First-principles data

Formula, Space group, Case, Functional, Remark, Result
"Cu2O(100) with a bridging OH density of 5.6 nm⁻², as a model of the native oxide on Cu", -, "reaction O-H* + HfCl4 → O-HfCl3* + HCl at a full inhibitor layer of acetylacetone (enol) (bound by Hacac + OH* → C5H7O2* + H2O; 2.8 per nm²), surface cell area 1.43 nm², p = 10 Pa", transition-state theory on rev-vdW-DF2//r2SCAN+rVV10, not checked against measurements; with estimated vibrations, "log10 of the net rate per site in s⁻¹, ignoring competing reactions (150 °C) -10.9; log10 of the net rate per site in s⁻¹, ignoring competing reactions (250 °C) -9.0; log10 of the net rate per site in s⁻¹, ignoring competing reactions (350 °C) -7.6"
an adlayer of NH on Si/Ti-terminated Ti5Si3(0001), -, 1.44 nm² cell, r2SCAN+rVV10//rev-vdW-DF2, "not checked against measurements; the surface itself rearranges; run without spin, with rev-vdW-DF2's change with spin added; the program warned about an electronic state", "mean formation energy per adsorbate (12.5 per nm², against NH3(g) and H2(g)) -0.70 eV; mean formation energy per adsorbate (14.6 per nm², against NH3(g) and H2(g)) -0.60 eV"
bond scission of adsorbed MoO2I that gives MoO2* and I* on molybdenum (110), -, -, rev-vdW-DF2, this method puts whole depositions too far uphill; a bond is so stretched that an adsorbate may be little more than its pieces, reaction energy (each species adsorbed separately) -0.18 eV
H-passivated Ge(001)-(2×1), -, "reaction H* + H* → H2(g) (recombinative desorption) at the two atoms of one dimer (Ge-H and Si-H), 2.56 nm² supercell", r2SCAN+rVV10, other bonds change too; the surface rearranged as it relaxed, zero-point correction to the activation barrier -0.10 eV; zero-point correction to the reaction energy (to the separated products) -0.15 eV
"NH3/C54-TiSi2(001), clean surface", -, "adsorbed as the whole molecule, 0.64 per square nanometre", r2SCAN+rVV10, "the thin slab distorts; the surface is metastable, as it has a lower form", deformation energy of the surface 0.05 eV; deformation energy of the adsorbate 0.01 eV; interaction energy of the deformed adsorbate and surface -1.42 eV; nonlocal dispersion term of the adsorption energy -0.14 eV; zero-point energy change on adsorption 0.10 eV; highest harmonic wavenumber of the adsorbate 3561 cm-1
Re(0001) with 3.8 Cl per nm² on its terrace, -, "etch step *ReCl3 + *Cl → ReCl4(g) (the Re is an adatom, and takes Cl from the terrace), 1.05 nm² cell", rev-vdW-DF2//r2SCAN+rVV10, not checked against measurements, reaction energy (to the adsorbed product in its lowest form found) 0.28 eV
gaseous IrMeF⁺, -, "singlet, rearranged, cation of: fluoro(methyl)iridium", r2SCAN-D4//ωB97X-D3(BJ), -, electronic energy of the triplet relative to the singlet 0.83 eV
a-InGaZnO4 obtained at a quenching rate of 270 K ps⁻¹, -, "Zn atom (neighbours O at 1.86, 1.87, 1.94 and 2.34 Å; nearest metal In at 3.03 Å), quenched structure 8, no defects", HSE06 ΔSCF on r2SCAN geometries, not checked against measurements; a learned potential made the glass, core-level Zn 2p binding-energy shift (relative to its element's mean in the defect-free film) -0.10 eV
a-InGaZnO (In:Ga:Zn = 2:1:1), -, "O atom (bonded to 2 In and 1 Ga; 2.73 Å from the defect) at interstitial H (charge -1; as H on metal; nearest metals Ga at 1.6 Å, In at 2.1 Å, Ga at 2.9 Å, Ga at 3.3 Å and Ga at 3.7 Å)", LAK on r2SCAN geometries, such values missed their lab check; a learned potential made the glass; usually not the lowest form at this charge; includes a lasting rearrangement of the glass, quadrupole coupling C_Q of ¹⁷O 4.91 MHz
"h-BN monolayer, free-standing, with a 21.8° tilt grain boundary of 5- and 7-membered rings with like-atom B-B bonds, and one Y atom", -, -, r2SCAN+rVV10, not checked against measurements, barrier to pass through the sheet from where it lands (from above) 4.45 eV; barrier to pass through the sheet from where it lands (from below) 4.45 eV
Sc-doped wurtzite GaN with Sc on 16.7% of cation sites, -, "(0001) film, -1% epitaxial strain, one Ga40Sc8N48 SQS supercell, single-domain state", r2SCAN+rVV10, not checked against measurements, elastic constant C11 331 GPa; elastic constant C12 151 GPa; elastic constant C13 120 GPa; elastic constant C33 333 GPa; elastic constant C44 81 GPa
a-Al2O3 functionalized with OH at 7.2 groups/nm², -, "C atom (bonded to 3 H and N; one of 6 alike) of intact adsorbed Al(NMe2)3, adsorption density 0.90 nm⁻²", r2SCAN ΔSCF on r2SCAN+rVV10 geometries, "not checked against measurements; one small patch, and a learned potential made the glass; the surface is metastable, as it has a lower form; at best metastable, as a reacted form is lower; a bond of the surface opens", core-level C 1s binding-energy shift (relative to C bonded to 3 H and N in gaseous Al(NMe2)3) -0.36 eV; initial-state part of the C 1s shift (relative to C bonded to 3 H and N in gaseous Al(NMe2)3) 0.34 eV; final-state (screening) part of the C 1s shift (relative to C bonded to 3 H and N in gaseous Al(NMe2)3) -0.70 eV
Hf-alloyed SrTiO3 perovskite with 1 Hf on the Ti sublattice per 4 formula units, -, "P1 phase, (111) thin film with 0% in-plane biaxial strain, axes apc ≤ bpc ≤ cpc", r2SCAN+rVV10, not checked against measurements; for one orientation of the dopants; omits the quantum motion that keeps real SrTiO3 non-polar; includes local shifts around the defects, mean polar displacement of Ti along a 0.037 Å; mean polar displacement of Ti along b 0.035 Å; mean polar displacement of Ti along c 0.076 Å
"OH-terminated α-cristobalite SiO2(101), 4.9 single SiOH/nm²", -, "reaction O-SiCl3* + H2O → O-SiCl2(OH)* + HCl (co-reactant's ligand exchange; following O-H* + SiCl4 → O-SiCl3* + HCl; the grafted Si is bonded to one O of the surface), 1.63 nm² supercell", ωB97M-V//r2SCAN+rVV10, not checked against measurements, "adsorption energy before reaction (negative if bound) -0.67 eV; reaction energy (from the separated reactants to the separated products) -0.32 eV; reaction energy (from the separated reactants to the separated products, at the best site found) -0.46 eV; reaction energy (from the separated reactants to the adsorbed products, before desorption) -0.78 eV; desorption energy of the gaseous product 0.46 eV"
clean NiAl(110) surface, -, "C atom (in CF2; bonded to 2 F, and to Ni of the surface) of reacted CF3 (split into CF2 (on Ni) and F (on Al)), adsorption density 1.08 nm⁻²", r2SCAN+rVV10, other products may be lower, bond length C-F 1.31 Å; bond length C-Ni (to the surface) 1.80 Å; height above the adsorbate-free surface's top heavy atom 1.8 Å
"pyridine adsorbed on bare Si(100), with buckled dimers (p(2×2))", -, "adsorbed as the whole molecule, 0.85 per square nanometre", CCSD(T)-corrected RPA+rSE//r2SCAN+rVV10, this method missed its lab check, adsorption energy (negative if bound) -1.96 eV
a regular Si-O bond near the interface of HfO2/SiO2 on Si0.75Ge0.25(001) strained to Si, -, "0.5 Å into the amorphous SiO2 from interface 1, the upper (001) face of Si0.75Ge0.25 against SiO2, total charge 0, reaction: Si-O + NH3 → Si-NH2 + H-O", HISS, one path at one site in one model; may include a change elsewhere in the stack; the products have a lower arrangement; not checked against measurements, energy of the final state relative to the neutral site alone and NH3 in the gas 0.62 eV
amorphous HfO2 surface with an F coverage of 6.7 nm⁻², -, "etch step HF(g) → F (on 1 Hf) + H (on 1 O) (HF splitting its H-F bond, starting over Hf and O), 1.19 nm² supercell", r2SCAN+rVV10, "not checked against measurements; one patch of a glass that a learned potential made; the surface is metastable, as it has a lower form", "adsorption energy before reaction (negative if bound) -0.65 eV; reaction energy (from the separated reactants to the product) -1.23 eV; energy of the same dissociation (from the separated reactants to its lowest product found, which may be bonded otherwise than in the equation) -1.30 eV"
third transition state in the aqueous cleavage of the Si-O bond of Si(OH)F2-OSiH3 (a cluster model of SiO2) by two HF, -, "3 further explicit waters, etchant at 1 mol/L, its parts already together, associative path; at this point: 4 H transfers", ωB97M-V/SMD//B3LYP-D4, -, Si-O Wiberg bond order (bond to the leaving group) 0.47; intrinsic atomic orbital charge on the central Si 2.02 e; intrinsic atomic orbital charge on the leaving O -0.92 e
aqueous oxidation of the Si-Si bond of SiH2(OH)-SiH2PH2 (a cluster model of phosphorus-doped silicon) by peracetic acid, -, multistep oxidation in 1 M etchant with 3 extra explicit solvent waters, ωB97M-V/SMD//B3LYP-D4, this method missed its lab check, "electronic energy of the reactant complex relative to the separated reactants -35.7 kJ/mol; electronic energy of the first transition state relative to the separated reactants (Si-O forms and 2 H transfers) 19.4 kJ/mol; electronic energy of the intermediate relative to the separated reactants (adduct) 5.2 kJ/mol; electronic energy of the second transition state relative to the separated reactants (Si-O forms, Si-Si breaks and O-O breaks) 17.0 kJ/mol; electronic energy of the product complex relative to the separated reactants -590.9 kJ/mol"
hexagonal MoC (molybdenum monocarbide), P-6m2, hydrogen trapped by the molybdenum vacancy, RPBE on rescaled r2SCAN geometries, not checked against measurements, log10 of the vacancies per host atom needed to trap half of the H (100 °C) -13.9; log10 of the vacancies per host atom needed to trap half of the H (400 °C) -8.1; log10 of the vacancies per host atom needed to trap half of the H (800 °C) -5.5
cubic Y2O3, Ia-3, "Ti on Y's site next to a vacancy of Y, in the lowest form on its migration path", DFT (PBEsol), a rival form or path lies close; not checked against measurements, "lowest principal value of the elastic dipole (positive if it expands the crystal) (charge -2, Fermi level at the valence band top) -9.4 eV; middle principal value of the elastic dipole (positive if it expands the crystal) (charge -2, Fermi level at the valence band top) -3.6 eV; highest principal value of the elastic dipole (positive if it expands the crystal) (charge -2, Fermi level at the valence band top) 2.9 eV"
Ta single atom + V_S(top) in free-standing 1H-WS2 monolayer, -, -, r2SCAN+rVV10, this method missed its lab check, "binding energy (at its deepest site, against the free atom, positive if bound) 5.96 eV; energy relative to the free atom (at the transition state for passing through) -1.80 eV; energy relative to bulk Ta (at its deepest site) 2.34 eV; energy relative to bulk Ta (at the transition state for passing through) 6.51 eV; energy relative to an adatom on the pristine sheet (at its deepest site) -3.61 eV; energy relative to an adatom on the pristine sheet (at the transition state for passing through) 0.55 eV"
sinoite (disilicon dinitride oxide), -, sulfur replacing oxygen (S_O), DD-RSH-CAM, -, "distance from the S atom to its nearest neighbour, N (charge +2) 1.86 Å; displacement of the S atom from the lattice site (charge +2) 1.29 Å; distance from the S atom to its nearest neighbour, Si (charge +1) 2.17 Å; displacement of the S atom from the lattice site (charge +1) 0.81 Å; distance from the S atom to its nearest neighbour, Si (charge 0) 2.08 Å; displacement of the S atom from the lattice site (charge 0) 0.77 Å"
pair of neutral Mg and Ar atoms in vacuum, -, "lowest-energy state found, ratio of the interatomic potential to the unscreened nuclear repulsion", scalar-relativistic r2SCAN, not checked against measurements, screening function (1.5 Å apart) 0.00536; screening function (1.6 Å apart) 0.00398; screening function (1.8 Å apart) 0.00226; screening function (2 Å apart) 0.00138; screening function (2.2 Å apart) 0.000898; screening function (2.4 Å apart) 0.000616
interstitial Ru in amorphous SiBCN containing 8% H, -, "-1 charge state, Fermi level at the middle of the gap, averaged over supercells using the most stable site in each", r2SCAN meta-GGA, not checked against measurements; the glass is a bond-switching model; the guest binds to a flaw of the glass in some cells; the glass settled further in some cells, solution energy (against bulk Ru) 1.54 eV; solution energy (against a free Ru atom) -4.73 eV
"fluorinated wurtzite ZnO(10-10), with 11.9 F per nm²", -, "ligand transfer F* + AlCl(CH3)2 → Cl* + AlF(CH3)2, which hands Cl to a top Zn atom (originally bonded to 4 F and 1 O), 1.34 nm² cell", RPBE//r2SCAN+rVV10, "not checked against measurements; the surface is metastable, as it has a lower form", "adsorption energy before reaction (negative if bound) -0.58 eV; reaction energy (from the separated reactants to the separated products) -0.58 eV; reaction energy (from the separated reactants to the adsorbed products, before desorption) -0.95 eV; desorption energy of the gaseous product 0.37 eV"
glassy In2O3, -, "O atom (bonded to 3 In; 2.96 Å from the defect) at an O vacancy holding one H (charge +1; as H on metal; the missing O was bonded to 4 In; nearest metals In at 2.2 Å, In at 2.2 Å, In at 2.4 Å, In at 2.6 Å and In at 3.6 Å)", LAK on r2SCAN geometries, such values missed their lab check; a learned potential made the glass; includes a lasting rearrangement of the glass, quadrupole coupling C_Q of ¹⁷O 2.81 MHz
missing O atom near the interface of amorphous HfO2 with amorphous In3GaZn2O8, -, "site with 1 Hf, 2 In and 1 Zn neighbors in amorphous In3GaZn2O8, 1.6 Å away from interface 2", TASK, one site in one model; shallow levels aren't counted; includes a wider rearrangement of the stack; a lower structure may be missing, stable charge across the gap of amorphous In3GaZn2O8 2 e
single Ir adatom at a close-packed step on vicinal W(110), -, -, r2SCAN+rVV10, this method missed its lab check on metal adatoms; the slab's magnetism may be an artefact, "adsorption energy at the step's foot, from the free atom (negative if bound) -8.007 eV"
wurtzite Al0.75Sc0.25N with Lu on 2.08% of the cation sites, -, "stress-free, one quasi-random Al35Sc12LuN48 cell", r2SCAN+rVV10, -, mean Bader charge of Al 2.50 e; mean Bader charge of Sc 1.88 e; mean Bader charge of Lu 1.91 e; mean Bader charge of N -2.33 e
the reaction CCHCHC(C)C* → CCHCHCC* + C* on Ru(0001), -, -, rev-vdW-DF2, -, C-C distance in the transition state (breaking bond) 2.32 Å; magnitude of the transition state's imaginary frequency (rigid slab) 182 cm-1; net Bader charge on the adsorbate in the transition state -1.54 e; zero-point correction to the forward barrier -0.07 eV